Calculated properties

Calculations on the etch step (*Ge)2SiCl2 + HCl(g) → (*Ge)SiCl3 + *GeH (HCl breaking the Si-Ge back bond; once the site has reacted with 1 Cl2; Ge in place of three of the site's Si neighbours) on Si(100) 2×1 with both atoms of every dimer bearing one Cl (1.18 nm² slab cell) with r2SCAN+rVV10 (remark: not checked against measurements; includes the strain of a crowded layer) yield an E_ads of the reactant prior to reaction (more negative = stronger binding) of -0.17 eV, an energy of the product relative to the separated reactants of -0.11 eV and a best-site reaction energy, ΔEr, with the separated reactants as the zero of energy of -0.90 eV.
Calculations on the etch step (*O)2SiF2 + MeOH(g) → (*O)SiF2(OCH3) + *OH (MeOH breaking the Si-O back bond; once the site has reacted with 1 HF) on α-cristobalite SiO2(101) with 4.9 single silanols per nm² (1.63 nm² cell) with HSE06-D3(BJ)//r2SCAN+rVV10 (remark: not checked against measurements) yield an E_ads = E(surface + reactant) − E(surface) − E(reactant) of -0.79 eV, an energy change on forming the product from the separated reactants of -0.03 eV and an E(product) − E(separated reactants) at the best site found of -0.23 eV.